formula & case & theory & remark & core-level N 1s binding-energy shift (relative to N bonded to 2 C and Mo in gaseous Mo(NtBu)2(NMe2)2) [eV] \\
\hline
(101)-oriented α-cristobalite SiO$_{2}$ with a single-silanol surface concentration of 4.9 × 10¹⁴ cm⁻² & N atom (in C10H23MoN3; bonded to 2 C and Mo) of the adsorbed product of the step O-Mo(NtBu)2(NMe2)* + O → O-Mo(NtBu)2(NMeCH2)* + OH (earlier: Mo(NtBu)2(NMe2)2 binds at O-H and loses NMe2 as HNMe2), adsorbate coverage of 0.61 per nm² & PBEsol ΔSCF on r2SCAN+rVV10 geometries & not checked against measurements; the product may have lower forms & 1.96 \\